First-principles data

r²SCAN predicts that V5CoB12 (space group P6/mmm) has a largest atomic moment of 1.49 μB, a magnetisation of 0.15 T, a size of the spin polarisation at Fermi level of 48 % and a lead of parallel spins over the best other order of 24 meV per magnetic atom.